DFT results

At the DD-PBE0 on HSE06 geometries level, the F(O)-Y(Hf) associate in monoclinic HfO2 (charge -1, spin 1/2, on the O site with 3 Hf at a mean 2.08 Å, about C1 symmetry, nucleus: Hf with 7 O at 2.07 to 2.25 Å, 3.19 Å from the atom with the most spin) shows a net unpaired spin inside the atomic Voronoi polyhedron of 0.166 electrons.